First-principles data

* (101) surface of α-cristobalite SiO2 with a single-silanol density of 4.9 nm⁻², etch step (*O)3SiCl + H2O(g) → (*O)3Si(OH) + HCl(g) (H2O replacing Cl), 1.63 nm² surface cell: HSE06-D3(BJ)//r2SCAN+rVV10 with a CCSD(T) cluster correction (remark: not checked against measurements) initial-state adsorption energy E_ad (negative for binding) -0.73 eV, reaction energy from separated reactants to separated products -0.20 eV, final-state energy relative to the separated reactants (products still adsorbed) -0.56 eV, energy required to desorb the volatile reaction product 0.36 eV